{"formula": "β-Ga2O3 (C2/m) with 4.17% P occupancy of the Ga sublattice (N_P = 1.6×10²¹ cm⁻³)", "case": "neutral dopants in a periodic cell, adjacent to 4 O, pure-host r2SCAN lattice, site on a mirror plane (m)", "xc": "r²SCAN", "remark": "not checked against measurements; another form is close in energy, and other methods may prefer it", "average P nearest-neighbor distance [Å]": 1.825, "shortest nearest-neighbour bond length at the phosphorus atom [Å]": 1.627, "longest bond length around P [Å]": 2.293, "P off-center displacement [Å]": 0.29, "mean bond distance between the atom to be replaced and its first neighbours in the perfect host crystal [Å]": 1.847, "average linear lattice strain if the cell were allowed to relax [%]": 0.221}